DFT results

With r2SCAN+rVV10, we obtain for CsAuP₂S₇ in C2/c, #15 a mean Bader basin volume (Cs) of 37.8 Å³, a mean Bader basin volume (Au) of 21.0 Å³, a mean Bader basin volume (P) of 10.1 Å³ and a mean Bader basin volume (S) of 29.8 Å³.
Calculations on K3Fe5(PO4)6 in C2/c with r2SCAN+U yield a mean Bader basin volume (K) of 20.3 Å³, a mean Bader basin volume (Fe) of 8.2 Å³, a mean Bader basin volume (P) of 2.8 Å³ and a mean Bader basin volume (O) of 15.8 Å³.